First-principles data

| compound | symmetry | system | experimental value | functional | remark | result |
|---|---|---|---|---|---|---|
| Hg6SSe2Te3 | #156 | - | - | Stillinger-Weber (force field) | - | minimum optical phonon frequency ω_min at the Γ point (imaginary modes negative) 20.05 cm⁻¹ |
| ZrSiS | #129 | +1.6% biaxial strain in the (110) plane, other dimensions held | - | PET-MAD-S 1.6 (machine-learned potential) | - | minimum optical phonon frequency ω_min at the Γ point (imaginary modes negative) 127.4 cm⁻¹ |
| Zr2SnHfO8 | I-42m | - | - | r2SCAN meta-GGA | - | minimum optical phonon frequency ω_min at the Γ point (imaginary modes negative) 44.69 cm⁻¹ |
| BaSrZr2O6 | #123 | - | - | PET-MAD-S 1.6 (machine-learned potential) | - | minimum optical phonon frequency ω_min at the Γ point (imaginary modes negative) -30.81 cm⁻¹ |
| Al2PAs | #8 | on the lattice of Ga2PAs | - | DFT (PBE) | - | minimum optical phonon frequency ω_min at the Γ point (imaginary modes negative) 80.97 cm⁻¹; average high-frequency dielectric constant 8.828; polarization-averaged long-wavelength refractive index 2.971 |
| Mg2SnHfO6 | #146 | - | - | MACE-MPA-0 (machine-learned potential) | - | minimum optical phonon frequency ω_min at the Γ point (imaginary modes negative) 133.8 cm⁻¹ |
| TeSe | #154 | +1.6% biaxial strain in the (0001) plane | - | r2SCAN+rVV10 | - | minimum optical phonon frequency ω_min at the Γ point (imaginary modes negative) 46.24 cm⁻¹ |
| Fe3CoPt3Ni5 | #47 | - | - | EAM (force field) | - | minimum optical phonon frequency ω_min at the Γ point (imaginary modes negative) 75.70 cm⁻¹ |
| MgZnSc4O8 | #216 | - | - | DFT (PBE) | - | minimum optical phonon frequency ω_min at the Γ point (imaginary modes negative) 118.4 cm⁻¹; average high-frequency dielectric constant 4.234; polarization-averaged long-wavelength refractive index 2.058; optical birefringence (extraordinary minus ordinary) 0.000 |
| BN | #216 | +1.5% uniaxial strain along [111] | - | PBE+D4 | - | minimum optical phonon frequency ω_min at the Γ point (imaginary modes negative) 1001 cm⁻¹ |
| anatase TiO2 | #141 | - | electronic permittivity 6.25 (anatase, at 600 nm) | DFT (PBEsol) | - | minimum optical phonon frequency ω_min at the Γ point (imaginary modes negative) 139.7 cm⁻¹; average high-frequency dielectric constant 6.715 |
| Cs2SrSnCl6 | #123 | - | - | DFT (PBEsol) | - | minimum optical phonon frequency ω_min at the Γ point (imaginary modes negative) -54.38 cm⁻¹ |
| InBNP | #156 | - | - | PBE+D3 | - | minimum optical phonon frequency ω_min at the Γ point (imaginary modes negative) 130.4 cm⁻¹ |
| In2NiAg2Cu7 | #25 | - | - | MACE-MPA-0 (machine-learned potential) | - | minimum optical phonon frequency ω_min at the Γ point (imaginary modes negative) 57.78 cm⁻¹ |
| Heusler Rh2CuSn | - | - | - | r2SCAN meta-GGA | - | minimum optical phonon frequency ω_min at the Γ point (imaginary modes negative) 171.4 cm⁻¹ |
| rhombohedral graphite (C) | #166 | -0.75% biaxial strain in the (0001) plane | - | GFN1-xTB (tight binding) | - | minimum optical phonon frequency ω_min at the Γ point (imaginary modes negative) 754.5 cm⁻¹ |
| B32 NaTl | - | - | - | DFT (PBEsol) | - | minimum optical phonon frequency ω_min at the Γ point (imaginary modes negative) 66.98 cm⁻¹ |
| ZrTaNb5N7 | #8 | - | - | MACE-MPA-0 (machine-learned potential) | - | minimum optical phonon frequency ω_min at the Γ point (imaginary modes negative) 58.82 cm⁻¹ |
| h-TiAl2 | - | -1% uniaxial strain along [010] | - | PET-OMAD-S (machine-learned potential) | - | minimum optical phonon frequency ω_min at the Γ point (imaginary modes negative) 218.4 cm⁻¹ |
| AuLi2F3 | #139 | - | - | PET-MAD-S 1.6 (machine-learned potential) | doubtful: it relaxed to a cell whose proportions differ from the given one's by over 8% | minimum optical phonon frequency ω_min at the Γ point (imaginary modes negative) -182.6 cm⁻¹ |
| W2PtNi | #47 | +1.5% biaxial strain in the (001) plane, other dimensions held | - | DFT (PBE) | - | minimum optical phonon frequency ω_min at the Γ point (imaginary modes negative) 73.69 cm⁻¹ |
| AsSbSeTe2 | - | freestanding sheet | - | PET-OMat-S (machine-learned potential) | - | minimum optical phonon frequency ω_min at the Γ point (imaginary modes negative) 41.84 cm⁻¹ |
| ZrTaCl6 | #225 | - | - | DFT (PBE) | - | minimum optical phonon frequency ω_min at the Γ point (imaginary modes negative) -34.44 cm⁻¹ |
| NbCo6Ge6 | P6/mmm | - | - | MACE-MPA-0 (machine-learned potential) | - | minimum optical phonon frequency ω_min at the Γ point (imaginary modes negative) -38.90 cm⁻¹ |